First-principles data

According to transition-state theory on optB88-vdW//r2SCAN+rVV10, tricarbonyl(trimethylenemethane)ruthenium adsorbed on a full inhibitor layer of (dimethylamino)trimethylsilane (bound by SiMe3(NMe2) + H* → SiC3H9* + C2H7N; 2.5 per nm²), less one molecule per cell, on SiO2(101) (α-cristobalite, 4.9 single SiOH/nm²) (1.63 nm² cell, gas at 10 Pa) (remark: not checked against measurements; with estimated vibrations) has a common logarithm of the fraction of sites occupied by the intact molecule at equilibrium at 250 °C, disregarding reactions of -5.3.
At the rev-vdW-DF2//r2SCAN+rVV10 level, the reaction Hf(NMe2)4 → HfC8H24N4(H)* (in which the surface's O-H bond parts, with what it took from the surface in brackets; Hf(NMe2)4 = tetrakis(dimethylamido)hafnium) at a full inhibitor layer of benzoic acid (bound by PhCOOH + OH* → C7H5O2* + H2O; 5.0 per nm²), less one molecule per cell, on amorphous HfO2 with 6.7 OH/nm² (1.19 nm² cell) (remark: not checked against measurements; one patch of a glass that a learned potential made) shows an energy of the adsorbed products relative to the separated reactants of -0.01 eV.
At the transition-state theory on rev-vdW-DF2//r2SCAN+rVV10 level, the reaction Mo(cht)(CO)3 → Mo(cht)(CO)2* + CO* (and then CO leaves to the gas; Mo(cht)(CO)3 = tricarbonyl(cycloheptatriene)molybdenum) at a full inhibitor layer of ethanol (bound by EtOH → C2H5O* + ½ H2; 6.7 per nm²), less one molecule per cell, on bare (100) face of TiN (1.78 nm² cell, gas at 10 Pa) (remark: not checked against measurements; from a constrained structure, not a true saddle; with estimated vibrations) shows a base-10 logarithm of the per-site net rate in s⁻¹ at 150 °C, assuming no competing reactions of -20.3, a base-10 logarithm of the per-site net rate in s⁻¹ at 250 °C, assuming no competing reactions of -17.0 and a base-10 logarithm of the per-site net rate in s⁻¹ at 350 °C, assuming no competing reactions of -14.8.
According to r2SCAN+rVV10, (cyclopentadienyl)tris(dimethylamido)hafnium adsorbed on a full inhibitor layer of aniline (bound by aniline → C6H6N* + ½ H2; 2.7 per nm²), less one molecule per cell, on pristine W(110) (1.48 nm² cell) (remark: not checked against measurements; its electronic state is in doubt) has a non-dissociative adsorption energy (negative if bound) of -1.18 eV.